Q: What does rev-vdW-DF2 give for AlI3 adsorbed on the Al/Ni-terminated (110) surface of NiAl precovered with 1.2 iPr-amd per nm² (1.64 nm² cell, iPr-amd: N,N'-diisopropylacetamidinate) (remark: this method missed its lab check on clean surfaces; a bond is so stretched that an adsorbate may be little more than its pieces; an adsorbed state may be short-lived; it may split as it lands)?
A: The surface binding energy of the adsorbate, E_b (negative if bound) is -1.87 eV.

Q: What does RPBE-D3//r2SCAN+rVV10 give for the C2H4 + clean bixbyite Y2O3(111) system (coverage 0.52 per nm², intact)?
A: The adsorption energy, negative when adsorption is favourable is -0.55 eV.

Task: estimate the HSE06-D3//r2SCAN+rVV10 result for SiMe3Cl adsorbed on fluorinated hexagonal La2O3(0001), with 15.0 F per nm² (coverage 0.83 per nm², intact) (remark: not checked against measurements; one of several forms of this termination; the surface is metastable, as it has a lower form).
Answer: adsorption energy, negative when adsorption is favourable -0.81 eV

Q: What does RPBE//rev-vdW-DF2 give for N2H4 adsorbed on Mo(110) precovered with 6.2 I per nm² (1.12 nm² cell) (remark: the same calculation in rev-vdW-DF2 missed its lab check on clean surfaces)?
A: The surface binding energy of the adsorbate, E_b (negative if bound) is 0.01 eV and the adsorption energy penalty vs. the clean surface (positive = weaker binding) is 0.92 eV.

Q: What does RPBE//rev-vdW-DF2 give for HCOOH/Ir(211) with 1.6 EtCp nm⁻² preadsorbed (1.82 nm² cell) (remark: the same calculation in rev-vdW-DF2 missed its lab check on clean surfaces)?
A: The surface binding energy of the adsorbate, E_b (negative if bound) is -0.31 eV.

Q: What does rev-vdW-DF2 give for O3 on Ru(10-15) precovered with C6H10 (2,3-dimethylbutadiene) at 1.2 per nm² (1.69 nm² cell, dmbd: 2,3-dimethylbutadiene) (remark: this method missed its lab check on clean surfaces; includes a transfer of charge that depends on the cell, and is probably overstated; an adsorbed state may be short-lived; only a state on top of the layer, and a chemisorbed one may have been missed; it may split as it lands)?
A: The surface binding energy of the adsorbate, E_b (negative if bound) is -0.70 eV.

Q: What does r2SCAN+rVV10//rev-vdW-DF2 give for MoO2Cl2 adsorbed on the Si-terminated Mo3Si(110) surface precovered with 8.9 Si atoms/nm² (1.35 nm² cell) (remark: the same calculation in rev-vdW-DF2 missed its lab check on clean surfaces; an adsorbed state may be short-lived)?
A: The surface binding energy of the adsorbate, E_b (negative if bound) is -2.99 eV.

Task: estimate the rev-vdW-DF2 result for adsorbed OH on clean IrO2(110) (coverage 0.83 per nm², intact) (remark: the same calculation in r2SCAN+rVV10 missed its lab check; the thin slab distorts).
Answer: adsorption energy, negative when adsorption is favourable -3.57 eV

Q: What does rev-vdW-DF2 give for CoCp(CO)2 adsorbed on bare NiSi(010), in the setting Pnma, whose b is the shortest axis (coverage 0.89 per nm², intact) (remark: not checked against measurements; may include a relaxation of the slab itself; partly dissociated, with a bond stretched by over 18%; the thin slab distorts; the surface is metastable, as it has a lower form)?
A: The adsorption energy, negative when adsorption is favourable is -3.11 eV.

Task: estimate the ωB97M-V//r2SCAN+rVV10 result for ZnEt2 adsorbed on bare 4H-SiC(11-20) (coverage 0.93 per nm², intact) (remark: the same calculation in r2SCAN+rVV10 missed its lab check; at best metastable, as a reacted form is lower in r2SCAN+rVV10).
Answer: adsorption energy, negative when adsorption is favourable -3.04 eV

Q: What does ωB97M-V//r2SCAN+rVV10 give for RuCp2 adsorbed on GaN(0001), with H on three in four of the top Ga atoms (coverage 0.95 per nm², intact) (remark: not checked against measurements; the slab has an unscreened polarization field; a bond of the surface opens)?
A: The adsorption energy, negative when adsorption is favourable is -0.92 eV.

Task: estimate the HSE06-D3//r2SCAN+rVV10 result for adsorbed CH4 on bare amorphous Al2O3 (coverage 0.90 per nm², intact) (remark: not checked against measurements; one small patch, and a learned potential made the glass).
Answer: adsorption energy, negative when adsorption is favourable -0.28 eV

Q: What does rev-vdW-DF2//r2SCAN+rVV10 give for SiH3(NMe2) adsorbed on hydroxylated monoclinic ZrO2(001), with 7.5 bridging OH per nm² (coverage 0.93 per nm², intact) (remark: not checked against measurements; at best metastable, as a reacted form is lower in r2SCAN+rVV10)?
A: The adsorption energy, negative when adsorption is favourable is -0.69 eV.

Task: estimate the optB88-vdW//rev-vdW-DF2 result for Si3H8 adsorbed on the Si-terminated TaSi2(10-12) surface precovered with 11.8 Si atoms/nm² (1.53 nm² cell) (remark: the same calculation in rev-vdW-DF2 missed its lab check on clean surfaces).
Answer: surface binding energy of the adsorbate, E_b (negative if bound) -0.77 eV

Q: What does rev-vdW-DF2//r2SCAN+rVV10 give for ZrCp(NMe2)3 adsorbed on fluorinated anatase TiO2(101), with 5.2 terminal F and 5.2 bridging F per nm² (coverage 0.86 per nm², intact) (remark: not checked against measurements; the gap nearly closes, so it's sensitive to the cell and method)?
A: The adsorption energy, negative when adsorption is favourable is -1.53 eV.

Task: estimate the r2SCAN+rVV10 result for NO adsorbed on hydroxylated monoclinic HfO2(-111), with 2.3 terminal OH, 2.3 bridging OH and 2.3 H2O per nm² (coverage 0.76 per nm², intact) (remark: not checked against measurements).
Answer: adsorption energy, negative when adsorption is favourable -0.55 eV

Q: What does r2SCAN+rVV10 give for adsorbed WF6 on clean TiC(100) (coverage 0.82 per nm², intact) (remark: this method missed its lab check; at best metastable, as a reacted form is lower in r2SCAN+rVV10)?
A: The adsorption energy, negative when adsorption is favourable is -2.33 eV.

Q: What does optB88-vdW//rev-vdW-DF2 give for Al(dmap)I2 adsorbed on Al/Cu-terminated θ-CuAl2(101) (dmap: 1-dimethylamino-2-propoxide) (remark: the same calculation in rev-vdW-DF2 missed its lab check; some starts fell apart, so it may be short-lived)?
A: The surface binding energy of the adsorbate, E_b (negative if bound) is -1.61 eV and the energy of formation with respect to Al(s), CH4(g), H2O(g), NH3(g), HI(g) and H2(g) is -1.16 eV.

Task: estimate the ωB97M-V//r2SCAN+rVV10 result for an otherwise bare GaSb(110) slab with adsorbed ClSiMe3 (coverage 0.63 per nm², intact) (remark: the same calculation in r2SCAN+rVV10 missed its lab check).
Answer: adsorption energy, negative when adsorption is favourable -0.68 eV

Task: estimate the rev-vdW-DF2 result for CH3NCH2* on NbSi2(10-12) (Si-terminated) with 5.9 N per nm² pre-adsorbed (1.53 nm² cell) (remark: this method missed its lab check on clean surfaces; the surface itself rearranges; the layer rearranges into a lower form than its reference).
Answer: surface binding energy of the adsorbate, E_b (negative if bound) -2.08 eV and adsorption energy penalty vs. the clean surface (positive = weaker binding) -0.23 eV

Task: estimate the RPBE//rev-vdW-DF2 result for Ru(chd)(CO)3 adsorbed on Al/Ru-terminated RuAl(110) (chd: 1,3-cyclohexadiene) (remark: the same calculation in rev-vdW-DF2 missed its lab check).
Answer: surface binding energy of the adsorbate, E_b (negative if bound) -1.34 eV and E_f (vs. Ru(s), CH4(g), H2O(g), H2(g)) 11.65 eV

Q: What does RPBE-D3//r2SCAN+rVV10 give for WF6/AlN(0001) with OH and H2O on the top-layer Al atoms in a 3:1 ratio (coverage 1.00 per nm², intact) (remark: not checked against measurements; the slab has an unscreened polarization field; the surface is metastable, as it has a lower form; a bond of the surface opens)?
A: The adsorption energy, negative when adsorption is favourable is -0.98 eV.

Task: estimate the HSE06-D3//r2SCAN+rVV10 result for OH on α-quartz SiO2(10-10) with 7.6 vicinal OH nm⁻² (coverage 0.76 per nm², intact) (remark: the same calculation in r2SCAN+rVV10 missed its lab check).
Answer: adsorption energy, negative when adsorption is favourable -0.39 eV

Q: What does HSE06-D3//r2SCAN+rVV10 give for SF6 adsorbed on bare wurtzite ZnO(10-10) (coverage 0.75 per nm², intact) (remark: not checked against measurements)?
A: The adsorption energy, negative when adsorption is favourable is -0.30 eV.

Q: What does r2SCAN+rVV10//rev-vdW-DF2 give for SiH3Cl* on Si-terminated CoSi2(111) at a preadsorbed EtCp coverage of 3.4 nm⁻² (1.49 nm² cell) (remark: the same calculation in rev-vdW-DF2 missed its lab check on clean surfaces; the layer has a lower arrangement that the search missed)?
A: The surface binding energy of the adsorbate, E_b (negative if bound) is -0.35 eV.

Q: What does RPBE//rev-vdW-DF2 give for Zn(C2H5)2/Pt(111) (remark: the same calculation in rev-vdW-DF2 missed its lab check; some starts fell apart, so it may be short-lived)?
A: The surface binding energy of the adsorbate, E_b (negative if bound) is -0.33 eV and the formation energy referenced to solid Zn and gas-phase CH4 and H2 is 3.44 eV.

Q: What does r2SCAN+rVV10//rev-vdW-DF2 give for SiCl4 adsorbed on silicon-terminated ZrSi2(021) (lattice axes c < a < b) (remark: the same calculation in rev-vdW-DF2 missed its lab check)?
A: The surface binding energy of the adsorbate, E_b (negative if bound) is -0.38 eV and the formation energy w.r.t. HCl(g) + SiH4(g) + H2(g) is -3.70 eV.

Q: What does HSE06-D3//r2SCAN+rVV10 give for GaEt3 adsorbed on Ge(100)-(2×1), with one OH and one H on each dimer, and every OH on the same side of the row (coverage 0.78 per nm², intact) (remark: not checked against measurements; at best metastable, as a reacted form is lower in r2SCAN+rVV10)?
A: The adsorption energy, negative when adsorption is favourable is -1.20 eV.

Q: What does rev-vdW-DF2 give for RhCl3/Rh(100) (remark: this method missed its lab check; a pose with a barely broken bond is lower; some starts fell apart, so it may be short-lived)?
A: The surface binding energy of the adsorbate, E_b (negative if bound) is -5.17 eV and the formation energy referenced to solid Rh and gas-phase HCl and H2 is -2.52 eV.

Task: estimate the rev-vdW-DF2 result for hexamethyldisilazane (HMDS) adsorbed on the bare Pd(111) surface (coverage 0.95 per nm², intact) (remark: the same calculation in r2SCAN+rVV10 missed its lab check).
Answer: adsorption energy, negative when adsorption is favourable -0.97 eV

Q: What does RPBE//rev-vdW-DF2 give for H2 on Cl-precovered (11.0 nm⁻²) Al-terminated γ-TiAl(110) (1.37 nm² cell) (remark: the same calculation in rev-vdW-DF2 missed its lab check on clean surfaces; the surface itself rearranges; the layer rearranges into a lower form than its reference; may include a further rebuilding of the surface; the layer is metastable)?
A: The surface binding energy of the adsorbate, E_b (negative if bound) is 0.02 eV and the adsorption energy penalty vs. the clean surface (positive = weaker binding) is 0.02 eV.

Q: What does rev-vdW-DF2 give for Al(dmap)Cl2 adsorbed on Al-terminated Ni2Al3(10-11) (dmap: 1-dimethylamino-2-propoxide) (remark: this method missed its lab check)?
A: The surface binding energy of the adsorbate, E_b (negative if bound) is -2.10 eV and the energy of formation with respect to Al(s), CH4(g), H2O(g), NH3(g), HCl(g) and H2(g) is -1.60 eV.